DFT results

Within r2SCAN+rVV10, the reaction [C5H7O2]* + Mo(C6H6)2 → [C5H7O2]Mo(C6H6)* + C6H6 at a full inhibitor layer of acetylacetone (enol) (bound by Hacac → C5H7O2* + ½ H2; 2.7 per nm²) on bare W(110) (1.48 nm² cell) (remark: not checked against measurements; a structure isn't fully relaxed; from a constrained structure, not a true saddle) is found to have a transition-state energy relative to the separated reactants of 1.60 eV.
The reaction [C2H3O2]* + MoCl5 → Cl* + [C2H3O2]MoCl4 at a full inhibitor layer of acetic acid (bound by AcOH + OH* → C2H3O2* + H2O; 0.7 per nm²) on methylated amorphous SiO2 as a model for SiOCH, with 2.8 Si–CH3 nm⁻² and 1.4 OH nm⁻² (1.45 nm² cell) was studied in rev-vdW-DF2//r2SCAN+rVV10 (remark: not checked against measurements; from a constrained structure, not a true saddle; one patch of a glass that a learned potential made; the slab may have a lower form), where its transition-state energy relative to the separated reactants equals 0.71 eV and its activation energy Ea referenced to the adsorbed state equals 1.16 eV.
The reaction W(CO)6 → W(CO)5* + CO at a full inhibitor layer of (dimethylamino)trimethylsilane (bound by SiMe3(NMe2) + H* → SiC3H9* + C2H7N; 2.7 per nm²), less one molecule per cell, on OH-terminated amorphous Al2O3 (7.2 OH nm⁻²) (1.11 nm² cell) was studied in optB88-vdW//r2SCAN+rVV10 (remark: not checked against measurements; one patch of a glass that a learned potential made; the slab has a lower form), where its transition-state energy relative to the separated reactants equals 0.54 eV, its activation energy Ea referenced to the adsorbed state equals 1.40 eV, its change in transition-state energy due to the inhibitor (inhibited − uninhibited, most favorable site on each) equals 0.15 eV, its E(adsorbed products) − E(separated reactants) equals -0.39 eV and its reaction energy between isolated reactants and isolated products equals -0.04 eV.
The reaction Mo(MeCp)(CO)2(NO) → O* + C8H7MoNO2* (Mo(MeCp)(CO)2(NO) = dicarbonyl(methylcyclopentadienyl)(nitrosyl)molybdenum) at a full inhibitor layer of butanethiol (bound by BuSH → C4H9S* + ½ H2; 5.6 per nm²), less one molecule per cell, on clean TiN(100) surface (1.78 nm² cell) was studied in rev-vdW-DF2//r2SCAN+rVV10 (remark: not checked against measurements; an unconfirmed saddle; the reference layer relaxed to a lower form), where its transition-state energy relative to the separated reactants equals 1.82 eV, its activation energy Ea referenced to the adsorbed state equals 2.30 eV and its change in transition-state energy due to the inhibitor (inhibited − uninhibited, most favorable site on each) equals 3.57 eV.